According to r²SCAN+rVV10, molybdenite (moly disulfide) in P63/mmc has an average linear thermal expansivity at T = 300 K of 7.4 ppm/K, a linear thermal expansivity α averaged over the range 300–1000 K of 8.0 ppm/K, an αL (full QHA, 300 K) of 7.7 ppm/K, a Grüneisen parameter γ at 300 K of 0.45, a thermal pressure coefficient at 300 K of 0.86 MPa/K and a zero-point volume expansion of 0.41 % of volume. As measured, it has a linear thermal expansion coefficient of 5.84 10⁻⁶/K (hexagonal, polycrystal, 300 to 810 K, pellet, 95% dense).